Calculations on rhombohedral SnZnSc2O6 (space group R3, No. 146) (under uniaxial strain of +2% in the [0001] direction, other dimensions fixed) with DFT-r2SCAN yield a lowest ω_opt(Γ) (< 0 if imaginary) of 92.31 cm-1, a direction-averaged optical dielectric constant of 4.299, a mean long-wavelength refractive index of 2.073 and a Δn (ne − no) of -0.036. With DFT-HSE06, we obtain for CdHg2Zn2Se5 (space group I-4m2) a lattice parameter a of 4.211 Å, a c lattice constant of 30.14 Å, a calculated density of 6.460 g/cm^3 and a nearest-neighbor distance averaged over all atoms of 2.572 Å. Calculations on cubic InHf3N (space group Pm-3m, No. 221) with MACE-MPA-0 (machine-learned potential) yield a V/N of 18 Å3/atom. With rev-vdW-DF2, we obtain for rhombohedral Ga2Al5P4Bi3 (space group R3m, No. 160) (remark: doubtful: it includes the strain energy of another functional's geometry) a formation energy of -0.2 eV/atom. Calculations on tetragonal Co2LaSrN2 (space group P-4m2, No. 115) with DFT-HSE06 (remark: doubtful: a missing or small moment may come from starting with too little spin, or none; without LO-TO splitting) yield an ω_max(Γ) of 757 cm-1. With OFR2, we obtain for rhombohedral Ti2Se3 (space group R-3c, No. 167) (biaxially strained by +1% in the (0001) plane, cell otherwise fixed) a density of states N(E) averaged over approximately EF ± 0.2 eV of 0.705 states/eV per atom, a strain energy Es of 1.680 meV atom⁻¹ and a direction-averaged in-plane stress σip (positive for tension) of 1.637 GPa. Calculations on Rb4Ta3NbO12 (space group Im-3m) with DFT-HSE06 yield a calculated band-gap energy of 3.2 eV. Calculations on orthorhombic Al3PtNb2 (space group Cmmm, No. 65) (biaxial ε∥ = +2%, (001) plane) with HISS yield a calculated band-gap energy of 0.0 eV. With DFT-r2SCAN, we obtain for tetragonal Cu3Ag2Ta (space group P4mm, No. 99) (at 16 GPa) a V/N of 13 Å3/atom. Calculations on trigonal Hg2SeTe (space group P3m1, No. 156) with LAK yield a calculated band-gap energy of 0.0 eV. Calculations on MgCd3S2Se2 (space group R3m) with DFT-PBEsol yield a calculated band-gap energy of 0.8 eV. Calculations on monoclinic NiPdTe4 (space group P2/m, No. 10) with OFR2 (remark: doubtful: it includes the strain energy of another functional's geometry) yield a formation energy of -0.3 eV/atom. Calculations on In2Ga2S3Se (space group R3m) (-1% biaxial strain in the (0001) plane) with optB88-vdW yield a strain energy Es of 1.060 meV atom⁻¹ and a direction-averaged in-plane stress σip (positive for tension) of -0.936 GPa. Calculations on TaNb2Mo2Rh (space group I4mm) (at 8 GPa) with DFT-HSE06 yield a V/N of 16 Å3/atom. With DFT-PBEsol, we obtain for rhombohedral SrKP (space group R-3m, No. 166) a Hill shear modulus of 14.13 GPa, a polycrystalline Young's modulus (Hill) of 36.25 GPa, an elastic stiffness constant C11 of 44.87 GPa, an elastic stiffness constant C12 of 18.84 GPa and an elastic stiffness constant C13 of 18.17 GPa. Calculations on tetragonal Ag4NaI5 (space group I4/mmm, No. 139) with DFT-PBEsol yield a calculated band-gap energy of 0.6 eV.